Simulation summary

With PBEsol, we obtain for tetragonal Li2PtAu (space group P4/mmm, tetragonal) a volume of 13.8 Å³/atom.
Calculations on rhombohedral Pb2ZnTe3 (space group R3m, rhombohedral) with r²SCAN yield a net spin moment of 0.00 Bohr magnetons per atom.
With r²SCAN, we obtain for orthorhombic LiSc2O3 (space group Immm, orthorhombic) a volume of 10.3 Å³/atom.
Calculations on orthorhombic WB (space group Pnma, orthorhombic) with r²SCAN yield a 58.4 nm reflectivity calculated with time-dependent DFT of 45.7 %, a 30.4 nm reflectivity calculated with time-dependent DFT of 0.40 %, a TDDFT absorption depth at 58.4 nm of 5.5 nm and a TDDFT absorption depth at 30.4 nm of 19.1 nm.